Calculated properties

1. wurtzite BeO, Si$_\text{Be}$ center, electrically neutral: DFT (r2SCAN) off-center displacement of Si 0.39 Å
2. cubic C (space group Fd$\bar{3}$m), Si$_\text{C}$ center, electrically neutral: DFT (r2SCAN) off-center displacement of Si 0.00 Å
3. zinc-blende InP (space group F-43m), Si on In's site, charge +1: DFT (r2SCAN) off-center displacement of Si 0.00 Å
4. AlSb (space group F-43m), Si on Al's site, charge +1: DFT (r2SCAN) off-center displacement of Si 0.01 Å